Formula, Space group, Method, Remark, Magnetization M [μ_B/atom]
Cs₄NbAlAs₄, I222, r2SCAN+rVV10, -, 0.00
Ti3BO, Pmn21, DFT-PBEsol, -, 0.00
K₃Mg₂SbO₆, C2/m, r2SCAN+rVV10, -, 0.00
Ca2Hg3CdO6, P63/mcm, DFT (r2SCAN), -, 0.00
PbSm₂ZrO₇, P-4m2, DFT (r2SCAN), 4f moments left out, 0.00
Cd₁₆PdTe₁₅, I-43m, DFT (r2SCAN), -, 0.00
CsCuMoO4, I-4, r2SCAN+U, -, 0.00
KBa₇Sr₇Gd(O₂)₁₆, P1, DFT (r2SCAN), the magnetic order is undecided, 0.15
ordered Mg₀.₅Hg₀.₅S, P-4m2, r2SCAN+rVV10, -, 0.00
Cu₄Al₂₀TeS₃₁, R3m, r2SCAN+rVV10, -, 0.00
MnVO₃, P-1, DFT (r2SCAN), -, 0.00
HgAl₂SnS₆, P-4, r2SCAN+rVV10, -, 0.00